First-principles data

Ca$_4$Cd (P-1, no. 2) by HISS -> average DOS within approximately ±0.4 eV of the Fermi level 0.676 states/eV per atom
Hf$_4$AlAsN$_2$ (P-6m2, no. 187) by DFT (PBEsol) -> elastic constant C$_{33}$ 302.3 GPa, elastic constant C$_{44}$ 143.4 GPa, ν$_{VRH}$ 0.238, polycrystalline longitudinal elastic wave velocity v$_l$ 5.252 km s⁻¹, transverse acoustic velocity v$_T$ in polycrystalline form 3.079 km s⁻¹, elastic-constant Debye temperature T$_D$ 410.2 K
NaScSSe (P3m1, no. 156) by DFT (PBEsol) -> effective mass of electrons 1.18 m₀
CaSc$_2$ZrO$_6$ (R3, no. 146) by r2SCAN meta-GGA -> static ε$_r$ 17.5
Mg3Zr2 (R-3m) by r2SCAN meta-GGA (remark: without LO-TO splitting) -> highest phonon wavenumber at q = 0 (without LO–TO splitting) 253 cm^-1
SbTe$_2$Se$_3$ (Pm, no. 6) by DFT-LDA -> computed bandgap energy 0.00 eV
CrMn$_2$Ni (P4/mmm, no. 123) by r2SCAN meta-GGA (remark: doubtful) -> wavenumber of the lowest-lying optical phonon at the Brillouin zone centre (negative if imaginary) 177.2 cm^-1
SrPbCd$_2$O$_2$S$_2$ (P3m1, no. 156) by rVV10 -> effective mass of electrons 0.29 m₀